Computed values

With HSE06+D3(BJ)//r2SCAN+rVV10, we obtain for a cluster of 6 Sb atoms on the 2×1-reconstructed Si(100) surface with one H adsorbed on each dimer atom (lowest-lying isomer found, unreacted with the support) (remark: the same calculation in r2SCAN+rVV10 missed its lab check; rests on an intact structure that is metastable against reacting with the surface) a binding energy per atom against isolated adatoms (positive if bound) of 2.06 eV, a binding energy per atom against free atoms (positive if bound) of 2.51 eV and an energy to split into adsorbed clusters of 4 and 2 atoms of 1.85 eV.